{"formula": "In2AlGaS3Se", "sg": "Pm, #6", "xc": "GGA-PBE", "hole mass (harmonic mean over directions) [m_e]": 0.519}